{"compound": "Au3Hf", "space_group": "Pmmn, no. 59", "system": "cell chosen so that a < b", "method": "r²SCAN + Boltzmann transport", "remark": "this method missed its lab check", "ρph along the a axis at 373 K [μΩ cm]": 27.7, "b-axis phonon-limited resistivity at 373 K [μΩ cm]": 18.3, "c-axis phonon-limited resistivity at 373 K [μΩ cm]": 43.3, "direction-averaged phonon-limited resistivity at 373 K [μΩ cm]": 26.4}